We ran r²SCAN on neutral antisite Sb on the As sublattice (Sb_As) (site 1 of 4) in orthorhombic In4Al3As4Sb3 in #44 (supercell of 28 atoms) and found that its avg. 1NN radial relaxation around the defect (+ outward, − inward) is 0.132 Å and its maximum host-atom displacement Δr_max is 0.153 Å.
We ran revTPSS on rhombohedral SrCaNCl in #160 (remark: doubtful: it includes the strain energy of another functional's geometry) and found that its formation energy is -1.55 eV/atom.
When a neutral vacant Ga site (Va_Ga) (site 1 of 2) in monoclinic InGa2Al3Sb6 in #6 (supercell of 48 atoms) is calculated with r²SCAN, the avg. 1NN radial relaxation around the defect (+ outward, − inward) is -0.289 Å and the maximum host-atom displacement Δr_max is 0.372 Å.
When a substitutional Mn impurity at the Hf site (Mn_Hf) in trigonal HfTi3C2 in #164 (25% Mn doping) is calculated with mBEEF, the density of electronic states g(E) within roughly 0.4 eV on either side of the Fermi level is 0.752 states/eV per atom, the DOS spin polarization near EF is -0.61 %, the net spin magnetic moment per cell is 3.003 μB and the maximum spin magnetic moment on a single atom is 2.792 μB.
We ran optB88-vdW on the (001) face of orthorhombic SrLaSi3 in #63 (14.1-Å-thick slab) and found that its workfunction is 2.82 eV.
When N substituting for O (site 2 of 3) in AgInSe2O8 in C2/m (1 in 32) is calculated with PBEsol, the substitution energy E_sub is 4.12 eV.
We ran r²SCAN on the (0001) face of rhombohedral NdOF in #166 (13.0-Å-thick slab) (remark: doubtful: the cell isn't fully relaxed) and found that its IP is 5.00 eV.
We ran LDA on a neutral vacant S site (Va_S) in hexagonal NaAuS in #194 (supercell of 24 atoms) and found that its maximum spin magnetic moment on a single atom is 0.000 μB.
When the (010) surface of Sr5CaO6 in C2/m (10.8 Å film) is calculated with PBEsol, the surface energy per unit area is 1.18 J m⁻².
We ran r²SCAN on the (11-20) face of rhombohedral Hf2Ta2C3 in #160 (4.8-Å-thick slab) and found that its workfunction is 3.62 eV.
We ran TM on the (010) face of monoclinic Sc3Hf2ZrN6 in #12 (14.3-Å-thick slab) and found that its calculated band gap Eg is 0.00 eV.
We ran PBEsol+DMFT on Co substituting for Fe (12-fold site) in Fe5Al8 in I-43m (1 in 10) and found that its largest long-lived d-shell local moment in the paramagnetic state is 1.314 μB and its instantaneous d-shell moment (maximum over sites) is 2.055 μB.
We ran PBEsol on a substitutional In impurity at the Ga site (In_Ga) in monoclinic La2Ni2Ga in #15 (1 of 6 replaced) and found that its density of electronic states g(E) within roughly 0.4 eV on either side of the Fermi level is 0.759 states/eV per atom.
We ran HSE06 on the (101) surface of Sc2NiAl4Ge2 in I4/mmm (7.8 Å film) (remark: doubtful: it includes the strain energy of another functional's geometry) and found that its surface energy per unit area is 1.34 J m⁻².
When the (110) face of tetragonal TaW2Mo in #99 (9.0-Å-thick slab) is calculated with PBEsol, the workfunction is 4.76 eV.
We ran PBEsol on Ir substituting for Ru in hcp Ru in P63/mmc (1 in 36) and found that its substitution energy E_sub is -0.23 eV.
We ran r²SCAN on a substitutional Bi impurity at the Si site (Bi_Si) in chalcopyrite-type ZnSiP2 (1 of 8 replaced) and found that its substitution energy E_sub is 2.67 eV.
We ran r²SCAN+rVV10 on the (100) face of orthorhombic Rb2PdSSe in #44 (7.4-Å-thick slab) and found that its surface energy per unit area is 0.82 J m⁻².
We ran r²SCAN+SOC on neutral antisite In on the Ca sublattice (In_Ca) in tetragonal CaIn2Bi in #123 (32-atom supercell, elemental reference states) (remark: doubtful: it includes the strain energy of another functional's geometry) and found that its energy of formation is 2.17 eV.
We ran r²SCAN on the (100) surface of NaNiO2 in Pmmn (5.6 Å film) and found that its electron affinity is 4.16 eV.
We ran r²SCAN on the (0001) face of rhombohedral Ir3Al4 in #166 (20.2-Å-thick slab) and found that its workfunction is 4.57 eV.
When a substitutional Pt impurity at the Cu site (Pt_Cu) in trigonal CoCuAl in #156 (25% Pt doping) is calculated with BLYP, the density of electronic states g(E) within roughly 0.4 eV on either side of the Fermi level is 0.817 states/eV per atom, the DOS spin polarization near EF is -37.50 %, the net spin magnetic moment per cell is 3.865 μB and the maximum spin magnetic moment on a single atom is 1.078 μB.
We ran r²SCAN on a substitutional O impurity at the F site (O_F) (site 2 of 3) in monoclinic Na3NiF6 in #14 (1 of 24 replaced) and found that its net spin magnetic moment per cell is 5 μB and its maximum spin magnetic moment on a single atom is 1.053 μB.
When a substitutional Br impurity at the S site (Br_S) (3-fold site) in monoclinic Ag2Cr2SiS6 in #12 (1 of 18 replaced) is calculated with WC (remark: not the ground state; doubtful: it includes the strain energy of another functional's geometry), the substitution energy E_sub is 0.04 eV.